{"compound": "Ag4RhCu", "space_group": "I422", "system": "on the lattice of Mg4RhCu", "method": "MACE-MPA-0 (machine-learned potential)", "remark": "without LO-TO splitting", "highest zone-center phonon [cm⁻¹]": 196}
{"compound": "Ca2SnSe2S", "space_group": "Imm2", "method": "DFT (PBEsol)", "remark": "without LO-TO splitting", "highest zone-center phonon [cm⁻¹]": 214}